Simulation summary

We ran HSE06 on an O vacancy in amorphous Ga-Zn oxide (Ga:Zn = 1:1) (162-atom sample no. 4, Fermi level at the conduction band minimum, against ½O2) (remark: a learned potential made the glass; not checked against measurements; corrected for the glass's own relaxation) and found that its formation energy at the most stable site (charge +2) is 3.04 eV and its formation energy at the most stable site (charge 0) is 2.80 eV.
When H interstitial in amorphous In-Ga-Zn-O (In:Ga:Zn = 1:1:2) (162-atom supercell, sample 3, EF at the CBM, referenced to ½H2) is calculated with r2SCAN (remark: a learned potential made the glass; not checked against measurements; includes a lasting rearrangement of the glass), the formation energy at the most stable site (charge -1, as a hydroxyl beside two trapped electrons) is 0.81 eV.
When an O vacancy in amorphous InGaZnO4 (cooled at 3 K/ps) (168-atom sample no. 8, Fermi level at the conduction band minimum, against ½O2) is calculated with HSE06 (relaxed in HSE06) (remark: a learned potential made the glass; not checked against measurements; corrected for the glass's own relaxation), the formation energy at the most stable site (charge +2) is 2.16 eV.
We ran DD-PBE0 on oxygen vacancy in amorphous Ga–Zn–O (Ga:Zn = 2:1) (168-atom supercell, sample 4, EF at the CBM, referenced to ½O2) (remark: a learned potential made the glass; not checked against measurements) and found that its formation energy at the most stable site (charge +2) is 4.77 eV and its formation energy at the most stable site (charge 0) is 3.00 eV.